First-principles data

## Ba3 Ce2 F2 O5 (I4/mmm, No. 139)
r²SCAN+U results
formation energy: -3.49 eV/atom

## As1 F8 H2 K1 (C2/m, No. 12)
DFT (r2SCAN) results
formation energy: -2.28 eV/atom

## La1 Ni1 Si3 (Cmmm, No. 65)
DFT (r2SCAN) results
formation energy: -0.64 eV/atom

## Cl3 Rh1 Sr4 (P2/c, No. 13)
r²SCAN+rVV10 results
formation energy: -1.65 eV/atom

## KH (Fm-3m)
DFT (r2SCAN) results
formation energy: -0.29 eV/atom
experimental value: formation enthalpy -14.2 kcal/mol (298 K)

## Al3 Ca1 Gd1 O7 (P21, No. 4)
DFT (r2SCAN) results
formation energy: -3.41 eV/atom

## K3DySc2Te6 (C2/m)
r²SCAN+rVV10 results
formation energy: -1.54 eV/atom

## Au2 Mg4 Ni1 (R-3m, No. 166)
DFT (r2SCAN) results
formation energy: -0.42 eV/atom